Calculated properties

Within PBE+D3(BJ), I substituting for S (next to 3 Sb) in SbNbS4 (space group P-6m2) (1 in 16) is found to have a lattice constant a of 3.421 Å, a lattice constant c of 12.62 Å, a mean distance from the doped site to its 3 nearest neighbours of 3.213 Å and a change in volume per atom of 5.763 %. Within PBEsol, Cd2Zn2S3Se (space group #156) is found to have a lattice constant a of 3.983 Å and a lattice constant c of 26.38 Å. Within PBEsol, HgZn3Te4 (space group Amm2) is found to have a lattice constant a of 4.369 Å, a lattice constant b of 8.742 Å and a lattice constant c of 12.37 Å. A Se substitutional on Sb (site 4 of 6) in InGaAlSb3 (space group #25) (substituted fraction x = 1/12) was studied in PBEsol, where its lattice constant a equals 4.430 Å, its lattice constant b equals 4.450 Å, its lattice constant c equals 18.56 Å, its mean distance from the doped site to its 4 nearest neighbours equals 2.592 Å and its change in volume per atom equals -0.874 %. Within PBEsol, a Cd substitutional on Al (next to 2 As and 2 Sb) in Ga3Al3As2Sb4 (space group #1) (substituted fraction x = 1/6) is found to have a lattice constant a of 4.247 Å, a lattice constant b of 7.347 Å, a lattice constant c of 11.26 Å, a mean distance from the doped site to its 4 nearest neighbours of 2.690 Å and a change in volume per atom of 0.821 %. Within r2SCAN, HfVSi (space group P4/nmm) is found to have a lattice constant a of 3.644 Å and a lattice constant c of 7.145 Å. When it is measured, a = 3.662, c = 7.135 Å (PbFCl type). A substitutional Ag impurity in face-centered cubic copper (dopant: Ag, 3.7%) was studied in PBE, where its lattice constant a equals 3.664 Å, its mean distance from the doped site to its 12 nearest neighbours equals 2.633 Å and its change in volume per atom equals 1.686 %. Within PBE+D3(BJ), an As substitutional on Se in InGa3SeS3 (space group #156) (substituted fraction x = 1/4) is found to have a lattice constant a of 3.726 Å, a lattice constant c of 15.49 Å, a mean distance from the doped site to its 3 nearest neighbours of 2.397 Å and a change in volume per atom of -0.906 %. Ge3C (space group #164) was studied in PBE, where its lattice constant a equals 3.664 Å and its lattice constant c equals 12.24 Å. A substitutional N impurity in alpha-germanium (dopant: N, 6.25%) was studied in PBE, where its lattice constant a equals 5.647 Å, its mean distance from the doped site to its 4 nearest neighbours equals 2.207 Å and its change in volume per atom equals -6.059 %. Within PBEsol, HfTiO4 (hafnium titanate) (space group #119) is found to have a lattice constant a of 3.880 Å and a lattice constant c of 10.06 Å. Within r2SCAN, Si substituting for Hf (site 1 of 2) in Hf3ZrO8 (space group Amm2) (1 in 6) is found to have a lattice constant a of 3.574 Å, a lattice constant b of 7.152 Å, a lattice constant c of 10.09 Å, a mean distance from the doped site to its 4 nearest neighbours of 1.690 Å and a change in volume per atom of -2.556 %.